Cd2Zn2Te3Se [R3m] / Stillinger-Weber (force field) (remark: doubtful: the cell and its end members may not have kept one structure) / alloy formation enthalpy from the R3m parent compounds CdZnSe₂ and CdZnTe₂: -3.742 meV atom⁻¹